Computed values

According to HSE06 hybrid DFT, tetragonal InRh2Gd (I4/mmm, tetragonal) has a net magnetic moment μ of 1.8 μB per atom.
At the DFT (PBEsol) level, tetragonal Ni2CoSc3 (P4/mmm, tetragonal) shows a net magnetic moment μ of 0.1 μB per atom.
At the DFT (PBEsol) level, Fe6Co3Si2Ge (C2/m) (remark: doubtful: it relaxed to a cell whose proportions differ from the given one's by over 8%) shows a net magnetic moment μ of 1.2 μB per atom.
According to HISS, tetragonal Ga2CuIr2CoTi2 (P-4m2, tetragonal) has a net magnetic moment μ of 0.1 μB per atom.
According to DFT-LDA, rhombohedral IrCdF6 (R-3, rhombohedral) has a net magnetic moment μ of 0.1 μB per atom.
According to BLYP, Sr2CoZnO2Se2 (P3m1) (-1.5% uniaxial strain along [11-20]) (remark: not the ground state) has a net magnetic moment μ of 0.4 μB per atom.
At the HISS level, tetragonal CoTi2 (I4/mmm, tetragonal) (under 4 GPa pressure) shows a net magnetic moment μ of 0.1 μB per atom.
At the r2SCAN meta-GGA level, tetragonal MnFr2I2Cl4 (I4/mmm, tetragonal) shows a net magnetic moment μ of 0.3 μB per atom.
At the LMBJ level, orthorhombic MnCu2SiSe2Te2 (Fmm2, orthorhombic) shows a net magnetic moment μ of 0.6 μB per atom.
At the LDA+SOC level, orthorhombic Ga2Ni2RuCuCr2 (C222, orthorhombic) (remark: not the ground state) shows a net magnetic moment μ of 0.5 μB per atom.
According to rVV10, trigonal Ge2NiCl6 (P-3, trigonal) has a net magnetic moment μ of 0.2 μB per atom.
At the EV93 level, monoclinic CuCl3 (C2/m, monoclinic) shows a net magnetic moment μ of 0.0 μB per atom.